| formula | symmetry | functional | remark | result |
|---|---|---|---|---|
| Mg2AsI6F | P-1 | r2SCAN with independent particles and HSE06's gap, at long wavelengths | - | static birefringence Δn (IPA) 0.142; static refractive index in the independent-particle approximation 2.19 |
| SrW2O6 | C2/m | r2SCAN+U | without LO-TO splitting | top zone-centre optical mode 765 cm^-1 |